[r2SCAN meta-GGA] PbAlO(BO3) (space group Pnma), (101) surface, ending in O over B, Pb, 2 O, Pb and O: specific surface energy = 0.8 J/m^2
[r2SCAN meta-GGA] tetragonal CuO2Sr(101) surface, terminated by half a plane of O, with SrCuO beneath: specific surface energy = 1.1 J/m^2
[r2SCAN meta-GGA] trigonal BaO8V2Zn2(0001) surface (space group P-3), O-terminated, with Zn beneath: specific surface energy = 0.8 J/m^2
[r2SCAN meta-GGA] cubic TeV3(111) surface (space group Pm-3n), terminated by half a plane of V, with Te beneath: specific surface energy = 2.0 J/m^2